| compound | space group | system | functional | defect formation energy E^f for a mid-gap Fermi level [eV] |
|---|---|---|---|---|
| RuAsSe | #4 | S<sub>Se</sub> center, 2a site (0.16, 0.37, 0.57), most favorable growth conditions for the defect | r²SCAN with HSE06 band edges | 0.02 |